- lanthanum hexaboride (LaB₆) in Pm3̄m, cubic, pressurized to 2.5 GPa: r2SCAN+D3(BJ) N(E) within ~0.2 eV of E_F 0.118 states/eV per atom
- titanium dioxide (TiO₂) in Pnma, orthorhombic: PBEsol (remark: without LO-TO splitting) ω_max(Γ) 1007 cm-1; vs expt.: TiO2 (rutile, P42/mnm): highest zone-centre phonon = 24.78 THz (B2g mode, Raman scattering)
- PdCo in R3̄m, rhombohedral: vdW-DF-cx (remark: not the ground state) formation energy from the elements 0.18 eV atom⁻¹
- CSiO₄ in Cmmm, orthorhombic: PBE volume per atom 8.3 Å³/atom
- TaWMo in Fmm2, orthorhombic, ε_biax = +1.5% in the (001) plane: PBE N(E) within ~0.2 eV of E_F 0.501 states/eV per atom, avg. Fermi velocity v_F 7.194 10⁵ m/s, elastic strain energy 8.788 meV per atom, average in-plane stress (tensile positive) 5.563 GPa
- ordered Ba₀.₅Sr₀.₅RuO₃ in Imm2, orthorhombic: PBEsol formation energy from the elements -1.89 eV atom⁻¹
- Ag₆Cu₆Sn₃Sb in Pmm2, orthorhombic, ε_biax = -3% in the (001) plane: PBEsol (remark: doubtful) N(E) within ~0.4 eV of E_F 0.256 states/eV per atom, elastic strain energy 8.376 meV per atom
- LaYF₆ in P2/m, monoclinic: PBE computed VBM–CBM gap 6.59 eV